First-principles data

According to hybrid DFT (HSE06), W_Ga with an additional F near the a-SiO₂/a-InGaZnO₄ interface, model 2 (4.0 angstroms inside the InGaZnO₄ (amorphous) from interface 1) (remark: one site in one model; shallow levels aren't counted; includes a wider rearrangement of the stack) has a charge state stable throughout the band gap of amorphous InGaZnO₄ of 2 e.
At the TASK level, V_O near the a-HfO₂/a-InGaZnO₄ interface (a-HfO₂ side, 3.3 Å from interface 2, site with 4 Hf nearest neighbors) (remark: one site in one model; shallow levels aren't counted; a lower structure may be missing) shows a charge state stable throughout the band gap of amorphous InGaZnO₄ of 2 e.
According to HISS, an O vacancy with added F near the interface of amorphous Al2O3 on amorphous InGaZnO4 (6.4 Å into the amorphous InGaZnO4 from interface 1) (remark: one site in one model; shallow levels aren't counted) has a charge state stable throughout the band gap of amorphous InGaZnO₄ of 1 e.